Simulation summary

Ti2Cl3Br3 [Cm], sheet, 2 layers by optB88-vdW → magnetization M 0.25 μB per atom
B2 LuAu [Pm-3m], (110) surface, 20.0 Å film by AM05 → vacuum work function 3.09 eV